{"compound": "tetragonal Cr2LaSi2C", "space_group": "P4/mmm", "system": "-0.5% [001] uniaxial strain", "method": "SevenNet-0 (machine-learned potential)", "energy relative to the unstrained cell [meV/atom]": 0.168, "uniaxial stress, positive in tension [GPa]": -0.752}
{"compound": "monoclinic La4S2TeSeH4", "space_group": "C2/m", "system": "-1.5% biaxial strain parallel to (010)", "method": "SevenNet-0 (machine-learned potential)", "energy relative to the unstrained cell [meV/atom]": 3.558, "mean in-plane stress, positive in tension [GPa]": -1.969}
{"compound": "tetragonal AlKSiO4", "space_group": "I-4", "system": "+3.6% biaxial strain parallel to (110)", "method": "MACE-MPA-0 (machine-learned potential)", "energy relative to the unstrained cell [meV/atom]": 13.00, "mean in-plane stress, positive in tension [GPa]": 3.566}
{"compound": "FrKI2", "space_group": "R-3m", "system": "+3% biaxial strain in the (0001) plane, other dimensions held", "method": "PET-MAD-S 1.6 (machine-learned potential)", "energy relative to the unstrained cell [meV/atom]": 5.127, "mean in-plane stress, positive in tension [GPa]": 0.476}
{"compound": "rhombohedral tellurium trioxide (TeO3)", "space_group": "R-3c", "system": "-1.5% [0001] uniaxial strain", "method": "PET-OMAD-S (machine-learned potential)", "energy relative to the unstrained cell [meV/atom]": 1.218, "uniaxial stress, positive in tension [GPa]": -2.044}
{"compound": "monoclinic Cd2KCsSPo2", "space_group": "Cm", "system": "+1.2% biaxial strain parallel to (001)", "method": "rev-vdW-DF2", "energy relative to the unstrained cell [meV/atom]": 0.958, "mean in-plane stress, positive in tension [GPa]": 0.339}
{"compound": "trigonal In4NPAs2", "space_group": "P3m1", "system": "+1.5% biaxial strain parallel to (10-10)", "method": "SevenNet-0 (machine-learned potential)", "energy relative to the unstrained cell [meV/atom]": 2.536, "mean in-plane stress, positive in tension [GPa]": 1.093}
{"compound": "monoclinic AuCuTlRbI4", "space_group": "C2", "system": "+1% [100] uniaxial strain", "method": "DFT (PBEsol)", "energy relative to the unstrained cell [meV/atom]": 0.244, "uniaxial stress, positive in tension [GPa]": 0.207}